1. am-InGaZnO4, O atom (bonded to 4 In; 2.46 Å from the defect) at an O vacancy holding one H (charge +1; as H on metal; the missing O was bonded to 3 In and 1 Zn; nearest metals Zn at 2.1 Å, In at 2.1 Å, In at 2.6 Å, In at 2.8 Å and Ga at 3.0 Å): r2SCAN meta-GGA (remark: such values missed their lab check; a learned potential made the glass; the structure isn't a minimum in HSE06) electric quadrupole coupling constant C_Q of the O-17 nucleus -2.86 MHz, EFG asymmetry parameter η 0.30